Computed values

Task: estimate the r²SCAN result for an O atom (of a hydroxyl; neighbours Ga at 1.88 Å (which has 4 O), Ga at 2.04 Å (5 O); H at 0.966 Å; 0.97 Å from the defect) at interstitial H (charge -1; as a hydroxyl; nearest metals Ga at 2.5 Å, Ga at 2.6 Å, Ga at 2.9 Å, Ga at 3.0 Å and Zn at 3.2 Å) in amorphous In-Ga-Zn-O (In:Ga:Zn = 1:2:1) (remark: such values missed their lab check; a learned potential made the glass; metals trap two of the electrons, and in HSE06 such forms are almost never as stable as charge +1; the sign means little, as η is near 1).
Answer: ¹⁷O QCC (C_Q) 7.67 MHz and EFG asymmetry parameter η 0.86

Q: What does r²SCAN give for a Ga atom (bonded to 4 O; 3.85 Å from the defect) (the higher in coupling of 2 such) at interstitial H (charge -1; as a hydroxyl; nearest metals Ga at 2.4 Å, Ga at 2.5 Å, Zn at 2.5 Å, Zn at 2.7 Å and In at 2.9 Å) in low-density amorphous InGaZnO4 (5.53 g/cm³) (remark: such values missed their lab check; a learned potential made the glass; metals trap two of the electrons, and in HSE06 such forms are almost never as stable as charge +1; includes a lasting rearrangement of the glass)?
A: The C_Q (e²qQ/h) of ⁷¹Ga is 13.9 MHz and the EFG asymmetry parameter η is 0.81.

Task: estimate the LAK on r2SCAN geometries result for an In atom (bonded to 5 O; 3.93 Å from the defect) at an O vacancy holding one H (charge -1; as H on metal; the missing O was bonded to 2 In, 1 Ga and 1 Zn; nearest metals Ga at 1.8 Å, In at 1.9 Å, Zn at 2.6 Å, In at 3.0 Å and Ga at 3.6 Å) in amorphous In-Ga-Zn-O (In:Ga:Zn = 1:3:2) (remark: such values missed their lab check, which had only other elements; a learned potential made the glass; it may ionize in a larger cell; metals trap two of the electrons, and in HSE06 such forms are almost never as stable as charge +1).
Answer: ¹¹⁵In NMR quadrupolar coupling parameter C_Q -199 MHz

Q: What does ωB97M-V//r2SCAN+rVV10 give for the ligand transfer F* + Al(CH3)3 → CH3* + AlF(CH3)2, which hands CH3 to a top Si atom (originally bonded to 3 O and 1 F) on amorphous SiO2 with 4.1 F per nm² (1.45 nm² cell) (remark: not checked against measurements; one patch of a glass that a learned potential made)?
A: The adsorption energy before reaction (negative if bound) is -0.66 eV, the energy of reaction between the separated reactants and the separated products is -0.72 eV, the energy of reaction from the isolated reactants to the adsorbed products, without desorption is -1.40 eV and the product desorption energy is 0.68 eV.